rhombohedral IGZO (ZnInGaO4) [R3m, No. 160], Be atom occupying an In lattice site, chemical potentials referenced to the elemental phases / rev-vdW-DF2 with HSE06 band edges (remark: not checked against measurements) / formation energy with Fermi level in mid gap 0.82 eV / most stable charge with Fermi level in mid gap -1 e